Simulation summary

compound	symmetry	case	functional	theoretical band gap [eV]
Ge$_{5}$Si$_{7}$	#156	+1% uniaxial strain along [1-100]	HSE06 hybrid DFT	0.7
GaNbO4	P-4m2	-	r2SCAN meta-GGA	2.7
Pb2ZrGeO6	Amm2	Amm2 order with 50% unlike pairs	HSEsol	3.2
CdSnO2	P4mm	-	HSEsol	1.2